First-principles data

## α-alumina, C substitutional on O
DD-RSH-CAM results
closest carbon–aluminum distance, charge state -2: 1.83 Å
off-centre displacement of the C atom at charge -2: 0.01 Å

## alpha-aluminum fluoride, C substitutional on F
HSE06 results
closest carbon–aluminum distance, charge state 0: 1.98 Å
off-centre displacement of the C atom at charge 0: 0.16 Å
closest carbon–aluminum distance, charge state -1: 1.87 Å
off-centre displacement of the C atom at charge -1: 0.23 Å
closest carbon–aluminum distance, charge state -2: 1.90 Å
off-centre displacement of the C atom at charge -2: 0.66 Å

## 2H-aluminum nitride, C substitutional on N
HSE06 results
closest carbon–aluminum distance, charge state +1: 1.97 Å
off-centre displacement of the C atom at charge +1: 0.08 Å
closest carbon–aluminum distance, charge state 0: 1.94 Å
off-centre displacement of the C atom at charge 0: 0.09 Å